Computed values

Calculations on CaMgAg2 (space group P4/mmm) with r2SCAN meta-GGA yield a modulus of the magnesium nuclear quadrupole coupling e²Qq/h of 1.75 MHz, a frequency of the uppermost Mg NQR line of 0.524 MHz, an EFG V_zz (Ag) of -0.45 ×10²¹ V/m² and an electric field gradient asymmetry η at the silver nucleus of 0.00.